First-principles data

N12 gives Ag2HgGeSe4 (#31) (under biaxial strain of +2% in the (001) plane) a volume of 27 Å³ per atom. SCAN+rVV10 gives CsSbF4 (C2) (remark: doubtful: it includes the strain energy of another functional's geometry) an E_form of -2.7 eV atom⁻¹. DFT-r2SCAN gives CdCoC4N4Se4 (#82) a net magnetization of 0.2 μB/atom. DFT-PBEsol gives Nb2W3Sn (Cmmm) a volume of 17 Å³ per atom. DFT (LDA) gives Pb3CdTe4 (#38) (remark: doubtful: it includes the strain energy of another functional's geometry) an E_form of -0.2 eV atom⁻¹. DFT-PBEsol predicts that Cs2SCl2Br4 (I4/mmm) has an effective mass of electrons of 0.44 m₀. PBEsol+D3(BJ) gives Cd3PbSeTe3 (#156) (remark: doubtful: it includes the strain energy of another functional's geometry) an E_form of -0.2 eV atom⁻¹. DFT-r2SCAN predicts that IrRh3Al12 (#44) (under +5.4% shear between [100] and [001]) has a DOS within ~0.4 eV of EF of 0.187 states/eV per atom, an energy relative to the unstrained structure of 7.160 meV atom⁻¹ and a tangential stress of 2.788 GPa. DFT-PBEsol gives Cr2Co3Sn2 (#160) (under biaxial strain of -1% in the (0001) plane) a cell parameter a of 4.085 Å, a cell length c of 20.05 Å, a density of 8.912 g/cm^3, a mean nearest-neighbour distance of 2.475 Å, a smallest first-neighbour distance of chromium of 2.440 Å and a d_max from Cr to its first coordination shell of 2.833 Å. rev-vdW-DF2 gives magnesium carbodiimide (MgCN2) (#166) (-3% strain along [0001], no Poisson relaxation) a harmonic mean of the directional hole effective masses of 1.155 m₀, an energy relative to the unstrained structure of 12.80 meV atom⁻¹ and an axial stress under uniaxial loading (tensile positive) of -12.28 GPa. DFT-HSE06 predicts that gadolinium aluminium garnet (Gd3Al5O12) (#230) (with the lattice vectors of Gd3Ga5O12) has a net magnetization of 1.1 μB/atom. DFT-r2SCAN predicts that Li2MgCdP2 (#115) has a compression modulus of 58 GPa. MACE-MPA-0 (machine-learned potential) predicts that Al3BiTe2 (#139) has a volume of 26 Å³ per atom. DFT (LDA) predicts that ZrTiGeSi3 (#5) (+2.4% strain applied along the [001] axis) has a volume of 15 Å³ per atom. DFT (LDA) gives KReF6 (Fm-3m) (remark: doubtful: the average over energy may be far from the value at the Fermi level itself, and can even change the other way) a DOS within ~0.2 eV of EF of 1.017 states/eV per atom. DFT-r2SCAN predicts that Zr4HfMoN6 (#12) has a density of 7.448 g/cm^3, a mean nearest-neighbour distance of 2.126 Å, a cell parameter a of 12.71 Å, a unit cell dimension b of 3.252 Å, a cell length c of 8.208 Å and a conventional-cell β of 108.1 °.